{"formula": "LaZn3PAs2", "sg": "P-6m2", "xc": "PET-MAD-S 1.6 (machine-learned potential)", "lowest optical phonon at the zone centre (negative if imaginary) [cm⁻¹]": 37.87}
{"formula": "AgO4I", "sg": "I-42m", "case": "under biaxial strain of +2% in the (001) plane", "expt.": "unstrained AgO4I (I41/a): density = 5.57 g/cm³", "xc": "PBE+D3(BJ)", "lattice constant a [Å]": 5.314, "density [g/cm³]": 5.061, "strain normal to the (001) plane [%]": -2.378}